First-principles data

compound	system	theory	remark	result
OH-terminated amorphous HfO2 (6.7 OH nm⁻²)	reaction O-[C3H9Si]* + Hf(MeCp)2Me2 → O-Hf(MeCp)2Me* + [C3H9Si]Me (Hf(MeCp)2Me2 = dimethylbis(methylcyclopentadienyl)hafnium) at a full inhibitor layer of (dimethylamino)trimethylsilane (bound by SiMe3(NMe2) + H* → SiC3H9* + C2H7N; 2.5 per nm²), 1.19 nm² slab cell, gas phase at 10 Pa	transition-state theory on r2SCAN+rVV10	not checked against measurements; from a constrained structure, not a true saddle; one patch of a glass that a learned potential made; the final products' energy is unknown; with estimated vibrations	log10(net TOF / s⁻¹) at 150 °C, without competing reactions -39.8; log10(net TOF / s⁻¹) at 250 °C, without competing reactions -32.8; log10(net TOF / s⁻¹) at 350 °C, without competing reactions -28.1
β-Si3N4(0001) with Si-H and NH surface densities of 6.0 and 6.0 nm⁻²	reaction Si-H* + HfCl4 → Si-HfCl3* + HCl, 1.50 nm² slab cell, gas phase at 10 Pa	transition-state theory on r2SCAN+rVV10	this method missed its lab check on sticking probabilities; with estimated vibrations	log10(net TOF / s⁻¹) at 150 °C, without competing reactions -21.9; log10(net TOF / s⁻¹) at 250 °C, without competing reactions -17.9; log10(net TOF / s⁻¹) at 350 °C, without competing reactions -15.2; log10(net TOF / s⁻¹) at 450 °C, without competing reactions -13.2